First-principles data

Formula; Symmetry; System; Theory; Result
Ba2NiPtO6; P-3m1; -; r²SCAN+U; "Wulff-shape surface energy Σγ_hkl A_hkl/ΣA_hkl 0.77 J m⁻²; relative area of the most exposed facet family in the Wulff construction 76 %; flatness of the equilibrium crystal shape 1; Wadell sphericity of the Wulff polyhedron 0.79; formation energy ΔEf for a 5 nm crystallite -1.733 eV atom⁻¹"
tetragonal Hf4SeS; P4mm; -; r²SCAN; "Wulff-shape surface energy Σγ_hkl A_hkl/ΣA_hkl 0.56 J m⁻²; relative area of the most exposed facet family in the Wulff construction 73 %; flatness of the equilibrium crystal shape 5.03; elongation of the Wulff polyhedron 1; Wadell sphericity of the Wulff polyhedron 0.60; formation energy ΔEf for a 5 nm crystallite -0.787 eV atom⁻¹"
CsCl-type RbBr; -; -; GGA-PBEsol; "Wulff-shape surface energy Σγ_hkl A_hkl/ΣA_hkl 0.17 J m⁻²; flatness of the equilibrium crystal shape 1; elongation of the Wulff polyhedron 1; Wadell sphericity of the Wulff polyhedron 0.96; formation energy ΔEf for a 5 nm crystallite -1.671 eV atom⁻¹"
cubic Pt3Th; Pm-3m; -; r²SCAN; "Wulff-shape surface energy Σγ_hkl A_hkl/ΣA_hkl 1.31 J m⁻²; relative area of the most exposed facet family in the Wulff construction 78 %; flatness of the equilibrium crystal shape 1; elongation of the Wulff polyhedron 1; Wadell sphericity of the Wulff polyhedron 0.91; formation energy ΔEf for a 5 nm crystallite -0.920 eV atom⁻¹"
hexagonal MgTe; P6_3/mmc; -; r²SCAN+rVV10; "Wulff-shape surface energy Σγ_hkl A_hkl/ΣA_hkl 0.57 J m⁻²; formation energy ΔEf for a 5 nm crystallite -0.886 eV atom⁻¹"
rhombohedral V5Mg2B12; R-3m; -; GGA-PBEsol; "Wulff-shape surface energy Σγ_hkl A_hkl/ΣA_hkl 1.77 J m⁻²; relative area of the most exposed facet family in the Wulff construction 56 %; flatness of the equilibrium crystal shape 3.01; elongation of the Wulff polyhedron 1; formation energy ΔEf for a 5 nm crystallite -0.485 eV atom⁻¹"
hexagonal Nb8KP4Se8; P-6m2; -; r²SCAN+rVV10; "Wulff-shape surface energy Σγ_hkl A_hkl/ΣA_hkl 0.53 J m⁻²; relative area of the most exposed facet family in the Wulff construction 63 %; flatness of the equilibrium crystal shape 4.58; elongation of the Wulff polyhedron 1; Wadell sphericity of the Wulff polyhedron 0.66; formation energy ΔEf for a 5 nm crystallite -0.967 eV atom⁻¹"
monoclinic Hf4O10C; P2_1; -; r²SCAN; "Wulff-shape surface energy Σγ_hkl A_hkl/ΣA_hkl 0.51 J m⁻²; relative area of the most exposed facet family in the Wulff construction 72 %; flatness of the equilibrium crystal shape 4.74"
cubic Zn3HgS4; P-43m; -; r²SCAN+rVV10; "Wulff-shape surface energy Σγ_hkl A_hkl/ΣA_hkl 0.60 J m⁻²; relative area of the most exposed facet family in the Wulff construction 86 %; flatness of the equilibrium crystal shape 1; elongation of the Wulff polyhedron 1; Wadell sphericity of the Wulff polyhedron 0.93; formation energy ΔEf for a 5 nm crystallite -0.664 eV atom⁻¹"
Zr5Zn4; Im-3m; -; r²SCAN; "Wulff-shape surface energy Σγ_hkl A_hkl/ΣA_hkl 1.75 J m⁻²; flatness of the equilibrium crystal shape 1; elongation of the Wulff polyhedron 1; Wadell sphericity of the Wulff polyhedron 0.96; formation energy ΔEf for a 5 nm crystallite 0.027 eV atom⁻¹"
UZrN2; R-3m; -; r²SCAN; "Wulff-shape surface energy Σγ_hkl A_hkl/ΣA_hkl 1.63 J m⁻²; relative area of the most exposed facet family in the Wulff construction 90 %; flatness of the equilibrium crystal shape 1; elongation of the Wulff polyhedron 1.06; formation energy ΔEf for a 5 nm crystallite -1.590 eV atom⁻¹"
triclinic KRbSi4O9; P-1; -; r²SCAN; "Wulff-shape surface energy Σγ_hkl A_hkl/ΣA_hkl 0.40 J m⁻²; relative area of the most exposed facet family in the Wulff construction 42 %; flatness of the equilibrium crystal shape 1.01; elongation of the Wulff polyhedron 2.7; Wadell sphericity of the Wulff polyhedron 0.73; formation energy ΔEf for a 5 nm crystallite -2.763 eV atom⁻¹"
RbY4TaO9; P21/m; face: (1 2 2); r²SCAN+rVV10; "Wulff-shape surface energy Σγ_hkl A_hkl/ΣA_hkl 0.90 J m⁻²; relative area of the most exposed facet family in the Wulff construction 44 %; flatness of the equilibrium crystal shape 1.42; elongation of the Wulff polyhedron 1.27; Wadell sphericity of the Wulff polyhedron 0.82; formation energy ΔEf for a 5 nm crystallite -3.429 eV atom⁻¹"
CrRhTe2; P-3m1; -; r²SCAN; "Wulff-shape surface energy Σγ_hkl A_hkl/ΣA_hkl 0.50 J m⁻²; relative area of the most exposed facet family in the Wulff construction 39 %; flatness of the equilibrium crystal shape 1; elongation of the Wulff polyhedron 1.02; Wadell sphericity of the Wulff polyhedron 0.94; formation energy ΔEf for a 5 nm crystallite -0.236 eV atom⁻¹"
Ti6CoSi2; P-62m; face: (0 0 1); r²SCAN+rVV10; "Wulff-shape surface energy Σγ_hkl A_hkl/ΣA_hkl 2.44 J m⁻²; relative area of the most exposed facet family in the Wulff construction 38 %; flatness of the equilibrium crystal shape 1.06; elongation of the Wulff polyhedron 1; Wadell sphericity of the Wulff polyhedron 0.97; formation energy ΔEf for a 5 nm crystallite -0.269 eV atom⁻¹"
Cs4Mg3H10; I4/mmm; -; r²SCAN+rVV10; "Wulff-shape surface energy Σγ_hkl A_hkl/ΣA_hkl 0.27 J m⁻²; relative area of the most exposed facet family in the Wulff construction 53 %; flatness of the equilibrium crystal shape 2.13; elongation of the Wulff polyhedron 1; Wadell sphericity of the Wulff polyhedron 0.80; formation energy ΔEf for a 5 nm crystallite -0.295 eV atom⁻¹"
Zr5Ge3; P63/mcm; -; r²SCAN; "Wulff-shape surface energy Σγ_hkl A_hkl/ΣA_hkl 1.84 J m⁻²; relative area of the most exposed facet family in the Wulff construction 38 %; flatness of the equilibrium crystal shape 1.11; elongation of the Wulff polyhedron 1; Wadell sphericity of the Wulff polyhedron 0.96; formation energy ΔEf for a 5 nm crystallite -0.588 eV atom⁻¹"
tetragonal Ba3SiO5; I4/mcm; -; r²SCAN; "Wulff-shape surface energy Σγ_hkl A_hkl/ΣA_hkl 0.78 J m⁻²; relative area of the most exposed facet family in the Wulff construction 58 %; flatness of the equilibrium crystal shape 1; elongation of the Wulff polyhedron 1.04; Wadell sphericity of the Wulff polyhedron 0.92; formation energy ΔEf for a 5 nm crystallite -3.050 eV atom⁻¹"
Na3Ga3SiSe8; P4/nbm; -; r²SCAN; "Wulff-shape surface energy Σγ_hkl A_hkl/ΣA_hkl 0.22 J m⁻²; relative area of the most exposed facet family in the Wulff construction 53 %; flatness of the equilibrium crystal shape 1; elongation of the Wulff polyhedron 3.46; Wadell sphericity of the Wulff polyhedron 0.78; formation energy ΔEf for a 5 nm crystallite -0.869 eV atom⁻¹"
orthorhombic In2K; Imma; -; r²SCAN+rVV10; "Wulff-shape surface energy Σγ_hkl A_hkl/ΣA_hkl 0.45 J m⁻²; relative area of the most exposed facet family in the Wulff construction 59 %; flatness of the equilibrium crystal shape 1.06; elongation of the Wulff polyhedron 1.45; Wadell sphericity of the Wulff polyhedron 0.88; formation energy ΔEf for a 5 nm crystallite -0.143 eV atom⁻¹"
orthorhombic LaBC7; Cmcm; -; r²SCAN; "Wulff-shape surface energy Σγ_hkl A_hkl/ΣA_hkl 1.25 J m⁻²; relative area of the most exposed facet family in the Wulff construction 43 %; flatness of the equilibrium crystal shape 2.95; elongation of the Wulff polyhedron 1.01; Wadell sphericity of the Wulff polyhedron 0.77; formation energy ΔEf for a 5 nm crystallite 0.004 eV atom⁻¹"
tetragonal Pd2Th; I4/mmm; -; r²SCAN; "Wulff-shape surface energy Σγ_hkl A_hkl/ΣA_hkl 1.25 J m⁻²; relative area of the most exposed facet family in the Wulff construction 43 %; flatness of the equilibrium crystal shape 1.23; elongation of the Wulff polyhedron 1; Wadell sphericity of the Wulff polyhedron 0.91; formation energy ΔEf for a 5 nm crystallite -0.699 eV atom⁻¹"
beta-PbO2; -; -; r²SCAN; "Wulff-shape surface energy Σγ_hkl A_hkl/ΣA_hkl 0.92 J m⁻²; relative area of the most exposed facet family in the Wulff construction 40 %; flatness of the equilibrium crystal shape 1; elongation of the Wulff polyhedron 1.16; Wadell sphericity of the Wulff polyhedron 0.93; formation energy ΔEf for a 5 nm crystallite -0.860 eV atom⁻¹"
monoclinic Ta3Ti2Ca4TlO16; P2_1/c; -; r²SCAN; "Wulff-shape surface energy Σγ_hkl A_hkl/ΣA_hkl 0.43 J m⁻²; relative area of the most exposed facet family in the Wulff construction 75 %; flatness of the equilibrium crystal shape 5.62; Wadell sphericity of the Wulff polyhedron 0.56; formation energy ΔEf for a 5 nm crystallite -3.120 eV atom⁻¹"
monoclinic Nb4CsO10; C2/m; -; r²SCAN; "Wulff-shape surface energy Σγ_hkl A_hkl/ΣA_hkl 0.36 J m⁻²; relative area of the most exposed facet family in the Wulff construction 53 %; flatness of the equilibrium crystal shape 2.15; elongation of the Wulff polyhedron 1.27; Wadell sphericity of the Wulff polyhedron 0.79; formation energy ΔEf for a 5 nm crystallite -2.712 eV atom⁻¹"
rhombohedral Sn3Te4; R-3m; -; r²SCAN+rVV10; "Wulff-shape surface energy Σγ_hkl A_hkl/ΣA_hkl 0.29 J m⁻²; relative area of the most exposed facet family in the Wulff construction 39 %; flatness of the equilibrium crystal shape 2.18; elongation of the Wulff polyhedron 1; Wadell sphericity of the Wulff polyhedron 0.83; formation energy ΔEf for a 5 nm crystallite -0.170 eV atom⁻¹"
trigonal Sc7B2N5H2; P3m1; -; r²SCAN; "Wulff-shape surface energy Σγ_hkl A_hkl/ΣA_hkl 1.15 J m⁻²; relative area of the most exposed facet family in the Wulff construction 52 %; flatness of the equilibrium crystal shape 2.39; elongation of the Wulff polyhedron 1; Wadell sphericity of the Wulff polyhedron 0.75; formation energy ΔEf for a 5 nm crystallite -1.497 eV atom⁻¹"
tetragonal Ga4Zr; P4/mmm; -; r²SCAN; "Wulff-shape surface energy Σγ_hkl A_hkl/ΣA_hkl 0.85 J m⁻²; flatness of the equilibrium crystal shape 1.01; elongation of the Wulff polyhedron 1; Wadell sphericity of the Wulff polyhedron 0.89; formation energy ΔEf for a 5 nm crystallite -0.256 eV atom⁻¹"
orthorhombic LaCsTe2; Cmcm; -; r²SCAN+rVV10; "Wulff-shape surface energy Σγ_hkl A_hkl/ΣA_hkl 0.35 J m⁻²; relative area of the most exposed facet family in the Wulff construction 31 %; flatness of the equilibrium crystal shape 1.53; elongation of the Wulff polyhedron 1.3; Wadell sphericity of the Wulff polyhedron 0.83; formation energy ΔEf for a 5 nm crystallite -1.592 eV atom⁻¹"
tetragonal Bi2CoMn4; I4/mcm; -; r²SCAN; "Wulff-shape surface energy Σγ_hkl A_hkl/ΣA_hkl 0.63 J m⁻²; relative area of the most exposed facet family in the Wulff construction 70 %; flatness of the equilibrium crystal shape 1; elongation of the Wulff polyhedron 1.56; Wadell sphericity of the Wulff polyhedron 0.83; formation energy ΔEf for a 5 nm crystallite 0.081 eV atom⁻¹"
trigonal MgSc6N2; P-3m1; -; r²SCAN; "Wulff-shape surface energy Σγ_hkl A_hkl/ΣA_hkl 1.13 J m⁻²; relative area of the most exposed facet family in the Wulff construction 35 %; flatness of the equilibrium crystal shape 1.48; elongation of the Wulff polyhedron 1; Wadell sphericity of the Wulff polyhedron 0.88; formation energy ΔEf for a 5 nm crystallite -0.784 eV atom⁻¹"
orthorhombic SnTe; Pnma; -; r²SCAN+rVV10; "Wulff-shape surface energy Σγ_hkl A_hkl/ΣA_hkl 0.33 J m⁻²; relative area of the most exposed facet family in the Wulff construction 27 %; flatness of the equilibrium crystal shape 1.25; elongation of the Wulff polyhedron 1.26; Wadell sphericity of the Wulff polyhedron 0.92; formation energy ΔEf for a 5 nm crystallite -0.183 eV atom⁻¹"